## monoclinic HfO2 (P21/c), La on Hf's site next to La on Hf's site, charge -1, spin 1/2, about C1 symmetry, nucleus: Hf with 7 O at 2.05 to 2.24 Å, 2.15 Å from the atom with the most spin
hybrid DFT (HSE06) results
remark: this charge is never the stable one
Voronoi atomic spin population ρ: -0.012 electrons
PAW-sphere s spin population of the atom: -0.001 electrons
local p-channel spin population (PAW-sphere projection): -0.001 electrons
d-orbital spin population in the atom's PAW sphere: -0.013 electrons